compound; system; functional; remark; result
the aqueous cleavage of the Si-N bond of Si(OH)2-NH in the ring Si(OH)2NH(SiH2NH)3 (a cluster model of silicon nitride) by F⁻; 3 further explicit waters, etchant at 1 mol/L, associative path; r²SCAN-D4/SMD//B3LYP-D4; "this method missed its lab check; the change with temperature is unreliable; ωB97M-V's Si-N barriers are far below those from measured etch rates"; log10 of the Eyring rate per bond in s⁻¹ (80 °C, 1 mol/L of etchant) 1.9
aqueous hydrolysis of the germanium model compound GeH2F-GeH3 at the Ge-Ge bond; neat H₂O, associative path, 3 added explicit H₂O; PBE0-D3(BJ)/SMD//B3LYP-D4; "this method missed its lab check; the change with temperature is unreliable; ωB97M-V's barriers for Ge and SiGe are far above those from measured etch rates"; "log10 of the Eyring rate per bond in s⁻¹ (80 °C, in pure water) -9.9; log10 of the Eyring rate per bond in s⁻¹ (160 °C, in pure water) -7.1"
aqueous cleavage of the Si-H bond of Si(OSiH3)3-H (a cluster model of silicon's native oxide) by HF with H3O⁺; microsolvated by 3 additional H2O, c(preassociated etchant) = 1 mol/L, associative path; LC-ωPBE-D3(BJ)/SMD//B3LYP-D4; "this method missed its lab check; the change with temperature is unreliable"; log10 of the Eyring rate per bond in s⁻¹ (80 °C, 1 mol/L of preassociated etchant) -4.0
aqueous oxidation of the Si-Si bond of Si(SiH3)(OH)2-SiH3 (a cluster model of silicon) by H2O2 with H3O⁺; 3 more explicit waters, c(etchant) = 1 mol/L, etchant preassembled, oxidation in multiple steps; LC-ωPBE-D3(BJ)/SMD//B3LYP-D4; "this method missed its lab check; the change with temperature is unreliable"; log10 of the Eyring rate per bond in s⁻¹ (80 °C, 1 mol/L of preassociated etchant) -4.5